trigonal Te (P3221) (+3.6% uniaxial strain along [0001]) was studied in PBE, where its lattice parameter a equals 4.430 Å, its c-axis length equals 6.186 Å, its theoretical density equals 6.045 g cm⁻³, its mean nearest-neighbour (NN) spacing equals 2.907 Å, its shortest bond length from Te to its first coordination sphere equals 2.907 Å and its longest Te bond length in the first coordination shell equals 2.907 Å. As measured, unstrained Te (hexagonal, P3121) has a = 4.457, c = 5.927 Å. As measured, unstrained Te (hexagonal-rhombohedral, P3121) has a density of 6.24 g/cm³ (293 K). La<sub>2</sub>LuAlO<sub>6</sub> (C2/m) (uniaxial strain ∥ [010]: -1.2%) was studied in PBEsol, where its volume per atom equals 12.5 Å³/atom. Within r2SCAN+D3(BJ), Sr<sub>3</sub>Ga<sub>2</sub>O<sub>5</sub>Cl<sub>2</sub> (I4/mmm) is found to have a directionally averaged hole effective mass (harmonic mean) of 1.494 m_e. Within MACE-MPA-0 (machine-learned potential), InNaO (P-42m) is found to have an E<sub>form</sub> of -0.84 eV/atom.